| formula | space group | system | functional | remark | result |
|---|---|---|---|---|---|
| AgCu3O2 | Cmce | - | LDA | - | directional harmonic mean hole mass ⟨1/m_h*⟩⁻¹ 0.306 mₑ |
| HgSO4 | F-43m, #216 | - | GGA-PBE | doubtful | directional harmonic mean hole mass ⟨1/m_h*⟩⁻¹ 7.180 mₑ |
| Mg2SnGeO6 | R3, #146 | (0001) biaxial strain, ε_∥ = +1%, ε_⊥ = 0 | GGA-PBE | - | directional harmonic mean hole mass ⟨1/m_h*⟩⁻¹ 2.048 mₑ; strain energy 2.477 meV/atom; average in-plane stress (tensile positive) 4.013 GPa |
| LiBiSeTe | Pmn21, #31 | - | GLLB-SC | - | directional harmonic mean hole mass ⟨1/m_h*⟩⁻¹ 0.634 mₑ |
| quartz (SiO2) | P3221, #154 | - | GGA-PBEsol | doubtful | directional harmonic mean hole mass ⟨1/m_h*⟩⁻¹ 3.304 mₑ |
| Cd2ZnF6 | Immm, #71 | at p = 6 GPa | rev-vdW-DF2 | doubtful | directional harmonic mean hole mass ⟨1/m_h*⟩⁻¹ 3.266 mₑ |
| CdMnSeTe | R3m | -1% uniaxial strain along [0001] | LDA | not the ground state | directional harmonic mean hole mass ⟨1/m_h*⟩⁻¹ 0.144 mₑ; largest single-site spin moment (m_max) 4.711 μ_B; strain energy 0.458 meV/atom; uniaxial normal stress (compression negative) -0.518 GPa |
| RbAgSe | F-43m, #216 | - | SCAN | - | directional harmonic mean hole mass ⟨1/m_h*⟩⁻¹ 0.400 mₑ |
| HfSiO4 | I41md, #109 | at p = 15 GPa | BLYP | - | directional harmonic mean hole mass ⟨1/m_h*⟩⁻¹ 1.751 mₑ |
| ordered Ge0.2Si0.8 | C2/m, #12 | under uniaxial strain of +3% in the [010] direction | GFN1-xTB (tight binding) | doubtful: the gap is so narrow that the bands may be inverted | directional harmonic mean hole mass ⟨1/m_h*⟩⁻¹ 0.282 mₑ |
| ordered MoS0.75Te1.25 | Cm, #8 | under uniaxial strain of -3.6% in the [010] direction, other dimensions fixed | rVV10 | - | directional harmonic mean hole mass ⟨1/m_h*⟩⁻¹ 1.437 mₑ; strain energy 15.05 meV/atom; uniaxial normal stress (compression negative) -5.895 GPa |
| ZrTiCo2Bi2 | P-4m2, #115 | - | r2SCAN+rVV10 | doubtful | directional harmonic mean hole mass ⟨1/m_h*⟩⁻¹ 1.095 mₑ |